Calculated properties

Within r2SCAN, the (111) facet of Zr₄RuSi₄ (#12) is found to have a surface energy of 2.13 J/m².

InTaF₈ (#165) was studied in r²SCAN+rVV10, where its volume equals 13.2 Å³ per atom.

HfNb2O7 (Pnna) was studied in r²SCAN+rVV10, where its energy of formation equals -3.17 eV per atom.

Within r2SCAN, MgHf₂TaN₅ (#1) (without spin polarization) is found to have a density of 9.46 g/cm³ and a cohesive energy of 6.72 eV/atom.

Within r2SCAN, Ba₂MoSnAs₄ (#58) is found to have a net moment of 0.00 μB per atom.

Within r2SCAN, beta-NaFeO2-type magnesium tin nitride is found to have a net moment of 0.00 μB per atom.

Mn₃HTe₂Br (#17) was studied in r²SCAN+rVV10, where its volume equals 23.9 Å³ per atom.

Within r2SCAN, the (110) surface of Mn2CoGa (P42/mnm) is found to have a surface energy of 1.95 J/m².